First-principles data

formula & space group & method & tuned short-range Fock exchange fraction α [%] & second central moment of the Wannier function used in the tuning procedure [Å²] \\
\hline
Ba7Sr6Hg(O2)14 & P-1 & an optimally tuned hybrid (PBE-based) & 36.4 & 1.97 \\
trigonal Ta$_2$Zn$_4$O$_9$ & P$\bar{3}$c1, trigonal & an optimally tuned hybrid (PBE-based) & 24.3 & 1.08 \\
Ge2TeI2 & R-3m & an optimally tuned hybrid (PBE-based) & 20.4 & 5.88 \\
Ba2Cu2ThS5 & C2/m & an optimally tuned hybrid (PBE-based) & 31.2 & 2.73 \\
rhombohedral Ga$_2$CuCa$_3$P$_3$S & R3m, rhombohedral & an optimally tuned hybrid (PBE-based) & 21.4 & 3.41 \\
rhombohedral Al$_2$Ca$_3$As$_2$Se$_2$ & R$\bar{3}$m, rhombohedral & an optimally tuned hybrid (PBE-based) & 27.8 & 3.31 \\
zinkosite (ZnSO$_4$) & - & an optimally tuned hybrid (PBE-based) & 33.8 & 1.38 \\
YAgO2 & R-3m & an optimally tuned hybrid (PBE-based) & 24.8 & 1.16 \\
tetragonal BeZnS$_2$ & I$\bar{4}$2d, tetragonal & an optimally tuned hybrid (PBE-based) & 32.2 & 2.06 \\
triclinic RbCs$_6$SiAs$_7$S$_{15}$ & P1, triclinic & an optimally tuned hybrid (PBE-based) & 28.4 & 2.42 \\
cubic Zn$_9$B$_2$N$_8$ & P2$_1$3, cubic & an optimally tuned hybrid (PBE-based) & 18.8 & 1.60 \\
tetragonal GaCsTe$_2$ & I4/mcm, tetragonal & an optimally tuned hybrid (PBE-based) & 33.7 & 3.35 \\
rhombohedral AlGeSe & R$\bar{3}$m, rhombohedral & an optimally tuned hybrid (PBE-based) & 25.5 & 2.29 \\
orthorhombic Sc$_2$Se$_3$ & Fddd, orthorhombic & an optimally tuned hybrid (PBE-based) & 34.1 & 2.53 \\
tetragonal Ca$_8$Sr$_3$Ba$_5$Si$_8$ & P4mm, tetragonal & an optimally tuned hybrid (PBE-based) & 14.4 & 5.70 \\
orthorhombic HfCuCsSe$_3$ & Cmcm, orthorhombic & an optimally tuned hybrid (PBE-based) & 31.9 & 2.93 \\
rhombohedral HgGeF$_6$ & R$\bar{3}$, rhombohedral & an optimally tuned hybrid (PBE-based) & 40.1 & 0.54 \\
tetragonal AlGaSb$_2$ & I$\bar{4}$2d, tetragonal & an optimally tuned hybrid (PBE-based) & 27.2 & 3.93 \\
trigonal TiBaTeO$_6$ & P312, trigonal & an optimally tuned hybrid (PBE-based) & 24.8 & 1.91 \\
trigonal GaZn$_{10}$CuS$_{12}$ & P31m, trigonal & an optimally tuned hybrid (PBE-based) & 27.4 & 0.68 \\
tetragonal Zn$_8$Cd$_4$Mg$_3$PbSe$_{16}$ & P$\bar{4}$m2, tetragonal & an optimally tuned hybrid (PBE-based) & 30.1 & 4.05 \\
NaCa3AlAs2Se2 & P21/c & an optimally tuned hybrid (PBE-based) & 31.9 & 3.04 \\
perovskite BiSrO$_3$ & - & an optimally tuned hybrid (PBE-based) & 20.5 & 1.47 \\
BaSc2Te4 & Pnma & an optimally tuned hybrid (PBE-based) & 38.3 & 3.46 \\
hexagonal RbPb$_4$As$_3$O$_{12}$ & P6$_3$, hexagonal & an optimally tuned hybrid (PBE-based) & 25.3 & 3.67 \\
cubic Zn$_5$I$_2$O$_{12}$ & Pn$\bar{3}$, cubic & an optimally tuned hybrid (PBE-based) & 26.0 & 0.87 \\
monoclinic ZrMg$_2$O$_4$ & C2/m, monoclinic & an optimally tuned hybrid (PBE-based) & 32.2 & 0.98 \\
tetragonal CuAg$_2$PS$_4$ & I$\bar{4}$2m, tetragonal & an optimally tuned hybrid (PBE-based) & 26.2 & 3.71 \\
rhombohedral ScZnCuS$_3$ & R3m, rhombohedral & an optimally tuned hybrid (PBE-based) & 29.5 & 2.15 \\